Calculated properties

Compound & Symmetry & Method & Result & measured \\
\hline
Bi$_4$ClNO$_4$ & C2/m, no. 12 & LDA & computed band gap E$_g$ 0.45 eV & - \\
cubic perovskite cesium cadmium tribromide & - & SevenNet-0 (machine-learned potential) & modulus of rigidity (Hill average) 10.40 GPa; Hill Young's modulus E$_H$ 27.51 GPa; single-crystal elastic constant C11 44.02 GPa; single-crystal elastic constant C12 16.83 GPa; single-crystal elastic constant C44 8.68 GPa; Poisson's ratio (Voigt–Reuss–Hill average) 0.323 & CsCdBr3 (P63/mmc): shear modulus 4.5 GPa (single crystal, G44=G55, approximate) \\
Lu2TiAlO6 & I4/m & revPBE & average DOS within approximately ±0.2 eV of the Fermi level 0.492 states/eV per atom; spin polarization near the Fermi level 93.06 %; largest atomic spin magnetic moment 0.726 μB & - \\
cotunnite-type SrH2 & Pnma & LDA & computed band gap E$_g$ 2.75 eV & - \\